First-principles data

| crystal | space group | functional | remark | highest optical phonon frequency at Γ [1/cm] |
|---|---|---|---|---|
| SnSi5 | P3m1 | DFT-r2SCAN | without LO-TO splitting | 494 |